{"compound": "bare, unpassivated (001) surface of the monoclinic polymorph of HfO2", "system": "surface Hf atom (bonded to 4 O, and to O of the adsorbate; 0.7 Å below the adsorbate-free surface's top heavy atom) beside intact adsorbed AlMe2(OiPr), adsorbate coverage of 0.95 per nm²", "method": "PBEsol ΔSCF on r2SCAN+rVV10 geometries", "remark": "its lab check passed, but had no case like this; the surface is metastable, as it has a lower form; at best metastable, as a reacted form is lower; a bond of the surface opens; less sure for a transition metal in a compound", "binding energy offset of the hafnium 4f7/2 photoemission peak from the substrate's own peak [eV]": 0.03}
{"compound": "hydroxylated monoclinic ZrO2(-111), with 4.5 bridging OH per nm²", "system": "Hf atom (bonded to O and 11 C, and to O of the surface) of intact adsorbed Hf(MeCp)2Me(OMe), coverage 0.75 per nm²", "method": "HSE06 ΔSCF on r2SCAN+rVV10 geometries", "remark": "not checked against measurements; less sure for a transition metal in a compound", "core-level Hf 4f7/2 binding-energy shift (relative to Hf bonded to O and 11 C in gaseous Hf(MeCp)2Me(OMe)) [eV]": 0.02}